[AM05] LaCO (C2/m, No. 12): volume = 17.0 Å³/atom